Simulation summary

CH3N(CH2)CH3 adsorbed on Ni-terminated δ-Ni2Si(100) (axes b < a < c) by rev-vdW-DF2 -> smallest bond length between C of the adsorbate and Ni of the surface 2.00 Å, smallest bond length between N of the adsorbate and Ni of the surface 1.98 Å, length of the C–N bond in the adsorbed state 1.48 Å
CH3N(CH2)CH2 adsorbed on Ni(111) by rev-vdW-DF2 -> smallest bond length between C of the adsorbate and Ni of the surface 1.96 Å, smallest bond length between N of the adsorbate and Ni of the surface 1.95 Å, length of the longest C-N bond within the adsorbed species 1.48 Å
CCCHCHCC adsorbed on the Al/Ni termination of NiAl(110) by rev-vdW-DF2 -> smallest bond length between C of the adsorbate and Ni of the surface 1.93 Å, smallest bond length between C of the adsorbate and Al of the surface 2.04 Å, largest C-C bond length inside the adsorbate 1.41 Å, length of the C–H bond in the adsorbed state 1.09 Å